First-principles data

* gaseous Mn(OH)(Me-amd)⁺, quintet, cation of: (N,N'-dimethylacetamidinato)(hydroxo)manganese: ωB97X-D3(BJ) r(Mn-O) 1.731 angstrom, minimum center–ligand bond length r(Mn–N) 1.881 angstrom, longest Mn–N distance from the central atom to a ligand 1.939 angstrom, N–Mn–N valence angle 69 deg, minimum N-Mn-O angle 125 deg, largest ∠N–Mn–O 165 deg